DFT results

compound	symmetry	case	functional	theoretical E$_{g}$ [eV]
ordered Sr$_{0.5}$Ca$_{0.5}$FeO$_{2}$	P4/mmm, tetragonal	superlattice with a 1 + 1 repeat	r2SCAN	0.00